Within transition-state theory on optB88-vdW//r²SCAN+rVV10, the reaction [C4H9Si]H* + Ru(EtCp)2 → [C4H9Si]Ru(EtCp)* + EtCpH (Ru(EtCp)2 = bis(ethylcyclopentadienyl)ruthenium) at a full inhibitor layer of butylsilane (bound by SiH3(nBu) → SiC4H10* + H2; 6.3 per nm²) on bare Ru(0001) (1.57 nm² cell, gas at 10 Pa) (remark: not checked against measurements; from a constrained structure, not a true saddle; the final products' energy is unknown; the reference layer relaxed to a lower form; with estimated vibrations) is found to have a log10 of the site-normalized net reaction rate in s⁻¹ at 150 °C, with competing channels neglected of -121.8, a log10 of the site-normalized net reaction rate in s⁻¹ at 250 °C, with competing channels neglected of -98.9 and a log10 of the site-normalized net reaction rate in s⁻¹ at 350 °C, with competing channels neglected of -83.2.